Co3Si (space group P63/mmc), Fe substituting for Co, 1 in 18 | AM05 | density of electronic states g(E) within roughly 0.4 eV on either side of the Fermi level: 1.338 states/eV per atom | spin polarisation of the electronic states near the Fermi level: -4.36 % | total magnetization of the cell: 2.927 μB | maximum local spin moment: 1.801 μB
ZrMoSe4 (space group P-6m2), Sb on the Se site (Sb_Se) (next to 3 Zr), 1/16 substitution | optB86b-vdW | density of electronic states g(E) within roughly 0.4 eV on either side of the Fermi level: 0.327 states/eV per atom
ordered Na0.5Li0.5Pt2 (space group F-43m) | DFT (PBEsol) (remark: doubtful) | density of electronic states g(E) within roughly 0.4 eV on either side of the Fermi level: 0.385 states/eV per atom
SnMoS4, Ta on the Mo site (Ta_Mo) in a sheet, Ta doping level: 16.7% | DFT (PBEsol) | density of electronic states g(E) within roughly 0.4 eV on either side of the Fermi level: 0.373 states/eV per atom
Al2Ni (space group P-3m1), neutral H interstitial, 27-atom cell | DFT (PBEsol) | density of electronic states g(E) within roughly 0.4 eV on either side of the Fermi level: 0.410 states/eV per atom
Hg3Sn (space group C2/m) | PW91 | density of electronic states g(E) within roughly 0.4 eV on either side of the Fermi level: 0.400 states/eV per atom
orthorhombic ruthenium diboride, neutral B-on-Ru antisite (B_Ru), 24-atom host supercell | DFT (PBEsol) | density of electronic states g(E) within roughly 0.4 eV on either side of the Fermi level: 0.239 states/eV per atom
NbMoSe4 (space group P-3m1), neutral Se vacancy (V_Se) (site 1 of 4), 36-atom host supercell | GFN1-xTB (tight binding) | density of electronic states g(E) within roughly 0.4 eV on either side of the Fermi level: 0.577 states/eV per atom
rock-salt lanthanum monoxide, F on the O site (F_O), 1/16 substitution | DFT (PBE) | density of electronic states g(E) within roughly 0.4 eV on either side of the Fermi level: 0.471 states/eV per atom
half-Heusler AuMnSn, neutral Sn vacancy (V_Sn), 24-atom host supercell | DFT (PBE) | density of electronic states g(E) within roughly 0.4 eV on either side of the Fermi level: 0.370 states/eV per atom | spin polarisation of the electronic states near the Fermi level: 1.77 % | total magnetization of the cell: 32.96 μB | maximum local spin moment: 4.132 μB
Ag2NiSn (space group P4/nmm), Cd on the Ag site (Cd_Ag) (13-fold site), Cd doping level: 6.25% | DFT-LDA | density of electronic states g(E) within roughly 0.4 eV on either side of the Fermi level: 0.457 states/eV per atom
ZrNi4Zn (space group F-43m) | DFT (PBE) | density of electronic states g(E) within roughly 0.4 eV on either side of the Fermi level: 0.684 states/eV per atom
Sr2CuO2I2, nanosheet | LDA (VWN) | density of electronic states g(E) within roughly 0.4 eV on either side of the Fermi level: 0.220 states/eV per atom
delta′-niobium(III) nitride (space group P6_3/mmc) | optB88-vdW | density of electronic states g(E) within roughly 0.4 eV on either side of the Fermi level: 0.203 states/eV per atom
β-LiPb, neutral Pb vacancy (V_Pb), 32-atom host supercell | MS2 | density of electronic states g(E) within roughly 0.4 eV on either side of the Fermi level: 0.352 states/eV per atom
HfTa2ZrSi4 (space group Pmm2) | r2SCAN meta-GGA | density of electronic states g(E) within roughly 0.4 eV on either side of the Fermi level: 0.437 states/eV per atom